r2SCAN, of the electrons alone gives monoclinic bismuth(I) bromide (BiBr) (C2/m) a birefringence of 0.597 and an optical index n of 2.911.

r2SCAN, of the electrons alone, at long wavelengths gives cubic RhAsSe (P213) a birefringence of 0.000 and an optical index n of 4.319.

r2SCAN, of the electrons alone, at long wavelengths predicts that Pb2(CN2)S (R-3m) has a birefringence of 0.513 and an optical index n of 2.850.

r2SCAN, of the electrons alone, at long wavelengths predicts that K2Li(BF4)3 (P-3c1) has a birefringence of 0.007 and an optical index n of 1.324.

r2SCAN, of the electrons alone, at long wavelengths predicts that tetragonal NbBO4 (I41/amd) has a birefringence of 0.018 and an optical index n of 2.336.

HSE06, of the electrons alone, at long wavelengths gives gallium monophosphide (GaP) a birefringence of 0.000 and an optical index n of 2.990. In experiments on it, the refractive index is 3.37 (sphalerite).

HSE06, of the electrons alone, at long wavelengths predicts that Dion–Jacobson Nb2BiRbO7 has a birefringence of 0.184 and an optical index n of 2.021.

r2SCAN, of the electrons alone, at long wavelengths predicts that lanarkite-type lead oxymolybdate has a birefringence of 0.129 and an optical index n of 2.128. In experiments on it, the refractive index is 2.226 (mean index).

r2SCAN, of the electrons alone gives orthorhombic Li5I2Br3 (Cmc21) a birefringence of 0.012 and an optical index n of 1.689.

r2SCAN, of the electrons alone, at long wavelengths gives Pb3(AsO4)2 (R-3m) a birefringence of 0.056 and an optical index n of 2.190. As measured, Pb3(AsO4)2 (P21/c) has a refractive index of 2.14 (at 589 nm).

r2SCAN, of the electrons alone, at long wavelengths predicts that orthorhombic HfBa2Te2Se2 (Pbam) has a birefringence of 0.395 and an optical index n of 2.663.

r2SCAN, of the electrons alone, at long wavelengths predicts that orthorhombic Zn2HgS3 (Imm2) has a birefringence of 0.032 and an optical index n of 2.525.